Within DFT (PBEsol), strontium tantalum oxide (SrTa₂O₆) (space group #162) is found to have a CBM effective mass of 1.40 m₀.
magnesium tantalum oxide (MgTa₂O₆) (space group #136) (-1.5% biaxial strain in the (001) plane) was studied in r2SCAN meta-GGA, where its CBM effective mass equals 1.44 m₀.
platinum palladium sulfide (Pt₅PdS₁₂) (space group #12) (+1.6% uniaxial strain along [100]) was studied in rev-vdW-DF2, where its CBM effective mass equals 0.29 m₀.
Within HSE06 hybrid DFT, rubidium magnesium cadmium fluoride (Rb₂MgCdF₆) (space group #225) (-2% biaxial strain in the (001) plane) is found to have a CBM effective mass of 0.52 m₀.
Within HISS, lithium scandium bismuth oxide (LiSc₂BiO₆) (space group #146) is found to have a CBM effective mass of 0.83 m₀.
strontium cadmium hydride (SrCd₂H₆) (space group #12) was studied in GLLB-SC, where its CBM effective mass equals 0.73 m₀.
Within r2SCAN meta-GGA, Ta2O5 (space group C2/m) (remark: doubtful: it relaxed to a cell whose proportions differ from the given one's by over 8%) is found to have a CBM effective mass of 0.76 m₀.
Within HSE06 hybrid DFT, Cs₂La₂TeSe₃ (space group #156) is found to have a CBM effective mass of 0.54 m₀.
lithium oxide (Li₂O) (space group #62) (-3% biaxial strain in the (100) plane) was studied in AM05, where its CBM effective mass equals 0.80 m₀.
Within HSE06+D3(BJ), C9H9ClN2O2 (space group P-1) (+2.4% biaxial strain in the (001) plane) is found to have a CBM effective mass of 2.77 m₀.
Within DFT-LDA, AlGa₃TeSeS₂ (space group #1) (P1 order with 50% unlike pairs) (remark: doubtful) is found to have a CBM effective mass of 0.21 m₀.
thallium titanium oxide (Tl₂Ti₂O₇) (space group #12) was studied in mBJ, where its CBM effective mass equals 1.17 m₀.
Within GLLB-SC, rutile GeO₂ is found to have a CBM effective mass of 0.27 m₀.
Within r2SCAN+rVV10, Hf2FePtSb2 (space group I-42d) (remark: doubtful) is found to have a CBM effective mass of 1.87 m₀.
Within r2SCAN meta-GGA, magnesium cobalt oxide (Mg₃CoO₄) (space group #65) (remark: doubtful: the run may have ended in a false, metastable or unconverged electronic or spin state) is found to have a CBM effective mass of 1.70 m₀.
Within MVS, K2HgSiTe4 (space group I-42m) (+0.75% uniaxial strain along [001]) is found to have a CBM effective mass of 0.38 m₀.